When gaseous SiMeF3⁺ (doublet, cation of: trifluoro(methyl)silane) is calculated with ωB97X-D3(BJ), the zero-point energy is 1.174 eV, the lowest harmonic vibrational wavenumber is 110 1/cm and the highest harmonic frequency is 3207 1/cm.

When gaseous InMe(dmae) (name: (2-dimethylaminoethoxo)(methyl)indium) is calculated with ωB97X-D3(BJ), the zero-point energy is 4.916 eV.

When gaseous In(O)Me⁺ (doublet, cation of: methyloxoindium) is calculated with ωB97X-D3(BJ), the zero-point energy is 1.024 eV, the lowest harmonic vibrational wavenumber is 133 1/cm and the highest harmonic frequency is 3206 1/cm.

When gaseous Y(SH)⁻ (doublet, anion of: (sulfanyl)yttrium) is calculated with ωB97X-D3(BJ), the zero-point energy is 0.202 eV.

When gaseous CaCl2⁻ (doublet, anion of: calcium dichloride) is calculated with ωB97X-D3(BJ), the zero-point energy is 0.044 eV.

When gaseous V(OMe)⁻ (quartet, anion of: methoxovanadium) is calculated with ωB97X-D3(BJ), the zero-point energy is 1.095 eV, the lowest harmonic vibrational wavenumber is 106 1/cm and the highest harmonic frequency is 2992 1/cm.

When gaseous SiEt⁺ (singlet, cation of: ethylsilicon) is calculated with ωB97X-D3(BJ), the zero-point energy is 1.724 eV, the lowest harmonic vibrational wavenumber is 193 1/cm and the highest harmonic frequency is 3215 1/cm.

When gaseous Mg(OEt)⁺ (singlet, cation of: ethoxomagnesium) is calculated with ωB97X-D3(BJ), the zero-point energy is 1.905 eV.

We ran ωB97X-D3(BJ) on gaseous P(OEt)2⁻ (singlet, anion of: diethoxophosphorus) and found that its zero-point energy is 3.837 eV.

We ran ωB97X-D3(BJ) on gaseous MnOBr (name: bromooxomanganese) and found that its zero-point energy is 0.066 eV.

We ran ωB97X-D3(BJ) on gaseous ZrCpH⁻ (quartet, anion of: (cyclopentadienyl)hydridozirconium) (remark: a ground state's spin is unsure) and found that its zero-point energy is 2.328 eV.

We ran ωB97X-D3(BJ) on gaseous SnO⁻ (doublet, anion of: tin monoxide) and found that its zero-point energy is 0.048 eV and its harmonic frequency ω_e is 773 1/cm.

We ran ωB97X-D3(BJ) on gaseous CrI3⁺ (quintet, rearranged, cation of: chromium triiodide) and found that its zero-point energy is 0.058 eV.

We ran ωB97X-D3(BJ) on gaseous Ga(OAc)⁻ (doublet, anion of: (acetato)gallium) (remark: more diffuse functions might bind the anion more; the ion is at best metastable) and found that its zero-point energy is 1.364 eV, its lowest harmonic vibrational wavenumber is 28 1/cm and its highest harmonic frequency is 3162 1/cm.

We ran ωB97X-D3(BJ) on gaseous AlMe2(GeH3)⁻ (doublet, anion of: (germyl)dimethylaluminium) and found that its zero-point energy is 2.521 eV.

When gaseous GeF4(OMe2)⁻ (doublet, in loosely held pieces, anion of: (dimethyl ether)tetrafluorogermanium) is calculated with ωB97X-D3(BJ), the zero-point energy is 2.417 eV.

We ran ωB97X-D3(BJ) on gaseous Mo(MeCp)(CO)⁻ (triplet, anion of: carbonyl(methylcyclopentadienyl)molybdenum) (remark: a ground state's spin is unsure) and found that its zero-point energy is 3.225 eV.

We ran ωB97X-D3(BJ) on gaseous CHF2Br⁻ (doublet, in loosely held pieces, anion of: bromodifluoromethane) and found that its zero-point energy is 0.532 eV, its lowest harmonic vibrational wavenumber is 66 1/cm and its highest harmonic frequency is 2987 1/cm.

We ran ωB97X-D3(BJ) on gaseous CuCl(N2)⁺ (doublet, cation of: chloro(dinitrogen)copper) and found that its zero-point energy is 0.226 eV.

When gaseous InFI⁺ (singlet, cation of: fluoroiodoindium) is calculated with ωB97X-D3(BJ), the zero-point energy is 0.073 eV.

When gaseous GaCl2(NH3) (name: amminedichlorogallium) is calculated with ωB97X-D3(BJ), the zero-point energy is 1.117 eV, the lowest harmonic vibrational wavenumber is 22 1/cm and the highest harmonic frequency is 3624 1/cm.

When gaseous GeH2(iBu)⁻ (singlet, anion of: dihydrido(isobutyl)germanium) is calculated with ωB97X-D3(BJ), the zero-point energy is 3.661 eV.

We ran ωB97X-D3(BJ) on gaseous GeH2I⁺ (singlet, cation of: iodogermyl radical) and found that its zero-point energy is 0.424 eV.

When gaseous C3F6 (name: hexafluoropropene) is calculated with ωB97X-D3(BJ), the zero-point energy is 0.946 eV.